Calculated properties

- GeNi3Si2 [P4mm, no. 99]: MACE-MPA-0 (machine-learned potential) lowest zone-center optical phonon frequency (negative if imaginary) 77.80 1/cm
- HfW2O8 [P-3m1, no. 164]: vdW-DF-C09 (remark: doubtful: it includes the strain energy of another functional's geometry) enthalpy of formation -2.63 eV per atom
- MnSc2S2Se2 [P1]: M08-HX total magnetic moment per atom 0.71 Bohr magnetons per atom
- antifluorite K2O [Fm-3m, no. 225]: PET-MAD-S 1.6+D3(BJ) (machine-learned potential) average lattice thermal conductivity at 300 K 4.555 W/m·K, mean κ_lat of the monoisotopic crystal at T = 300 K 4.574 W/m·K